Simulation summary

Formula  Space group  System  Functional  Remark  Result
C  Fd-3m  Sn on C's site next to Sn on C's site  HSE06  Sn_C–Sn_C(+1) may not be converged  binding energy for Sn_C (q = 0) + Sn_C (q = 0) + h⁺ → (Sn_C-Sn_C) (q = +1) (energy cost of separating the pair) -2.45 eV
Ga4BaO7(10-11) slab  P6_3/m  outermost layer O, subsurface O and Ga  r2SCAN  -  specific surface energy 1.22 J/m^2
Heusler AlCu2Sc(100) slab  -  outermost layer half a layer of Cu, subsurface ScAl  r2SCAN  -  work function 4.16 eV
In3AlP4  P-43m  (110) surface, ending in InAlP2 over P and, on the other side, ending in P over 2 In  r2SCAN  -  mean specific surface energy 0.78 J/m^2; onset of empty surface states below the bulk CB edge 0.14 eV; mean tensile surface stress τ (in-plane average) 0.5 N/m